Ga-site vacancy close to the interface of SiO2 on the polar GaN faces, GaN side of interface 2, the N-face (000-1) of GaN facing SiO2, 1.2 Å in, 4 N neighbours / r2SCAN (remark: one site in one model; a metastable level in HSE06; the defect moves or rebonds away from this site; the same calculation in HSE06 missed its lab check) / transition level above valence band of GaN (-1/-2): 1.35 eV
N dangling bond (backed by two Si) with S in place of the N near the interface of Si3N4 on the polar faces of GaN, a-Si3N4/GaN(000-1) N-face, interface 2, 2.5 Å into the a-Si3N4 / TASK (remark: one site in one model; one charge is only metastable; the same calculation in HSE06 missed its lab check) / transition level above valence band of GaN (0/-1): 4.21 eV / transition level above valence band of GaN (0/-2): 4.22 eV / transition level above valence band of GaN (-1/-2): 4.23 eV